Calculated properties

| Crystal | System | Method | Remark | Energy of the heaped or upright form less the flat-lying form [eV] |
|---|---|---|---|---|
| rhodium cluster (n = 4) on a bare alpha-phase Al2O3(0001) substrate | non-reacted adsorption configuration | DFT-PBEsol | the same calculation in r2SCAN+rVV10 missed its lab check; the flat form isn't level | 0.61 |
| 4-atom Ir cluster on TiN(111), with a full layer of O in the places of the next N, and H on one O in three | non-reacted adsorption configuration | r2SCAN+rVV10 | this method missed its lab check; a larger cell may hold a lower, longer shape; rests on an intact structure that is metastable against reacting with the surface; an idealized termination; the flat form isn't level | -0.82 |
| a 5-atom In cluster on graphene | unreacted with the surface | DFT-PBEsol | the same calculation in r2SCAN+rVV10 missed its lab check | -0.15 |
| Mo_2 on clean AlN(10-10) | non-reacted adsorption configuration | DFT-PBEsol | the same calculation in r2SCAN+rVV10 missed its lab check | 2.12 |
| adsorbed tantalum cluster of 4 atoms on single-layer WSe2 | non-reacted adsorption configuration | DFT-PBEsol | the same calculation in r2SCAN+rVV10 missed its lab check | -1.14 |
| 5-atom Ni cluster on α-cristobalite SiO2(101) at 4.9 F nm⁻² | non-reacted adsorption configuration | r2SCAN+rVV10 | this method missed its lab check; a lower flat form between the capping groups may have been missed | -1.44 |
| cluster of 2 Au atoms on the clean β-Si3N4(0001) surface | non-reacted adsorption configuration | rev-vdW-DF2 | the same calculation in r2SCAN+rVV10 missed its lab check; the surface is metastable, as it has a lower form; the flat form isn't level | 0.68 |
| Cu5/Ag(111) | non-reacted adsorption configuration | RPBE | the same calculation in r2SCAN+rVV10 missed its lab check | 0.08 |